{"formula": "TaNb3C2N2", "sg": "C2/m", "case": "+4.5% biaxial strain in the (100) plane", "xc": "PW91", "density of electronic states g(E) within roughly 0.2 eV on either side of the Fermi level [states/eV per atom]": 0.406}
{"formula": "Sr2NbSnO6", "sg": "I4/m", "xc": "PBE", "density of electronic states g(E) within roughly 0.2 eV on either side of the Fermi level [states/eV per atom]": 0.184}
{"formula": "AuIn2", "sg": "P-3m1", "xc": "PBE", "density of electronic states g(E) within roughly 0.2 eV on either side of the Fermi level [states/eV per atom]": 0.355, "mean Fermi velocity ⟨vF⟩ [10⁵ m/s]": 11.25}
{"formula": "Fe2Ni4GeSi", "sg": "P4/mmm", "case": "ε_biax = +2% in the (001) plane", "xc": "LDA", "density of electronic states g(E) within roughly 0.2 eV on either side of the Fermi level [states/eV per atom]": 1.275, "spin polarization P close to the Fermi level [%]": -58.37, "largest on-site spin moment [μ_B]": 2.187, "E_strain [meV atom⁻¹]": 4.888, "direction-averaged in-plane stress σip (positive for tension) [GPa]": 2.755}
{"formula": "NaCd", "sg": "Pmmn", "case": "+2.4% uniaxial strain parallel to [100]", "xc": "revPBE", "density of electronic states g(E) within roughly 0.2 eV on either side of the Fermi level [states/eV per atom]": 0.400}
{"formula": "WTa2", "sg": "I4/mmm", "xc": "r²SCAN", "density of electronic states g(E) within roughly 0.2 eV on either side of the Fermi level [states/eV per atom]": 0.899, "mean Fermi velocity ⟨vF⟩ [10⁵ m/s]": 5.447}
{"formula": "MnCoNi", "sg": "P3m1", "case": "-1.5% biaxial strain in the (0001) plane", "xc": "LDA", "density of electronic states g(E) within roughly 0.2 eV on either side of the Fermi level [states/eV per atom]": 1.645, "mean Fermi velocity ⟨vF⟩ [10⁵ m/s]": 2.601, "largest on-site spin moment [μ_B]": 0.000}
{"formula": "indium bismuthide", "sg": "P4/nmm", "xc": "optB88-vdW", "density of electronic states g(E) within roughly 0.2 eV on either side of the Fermi level [states/eV per atom]": 0.271}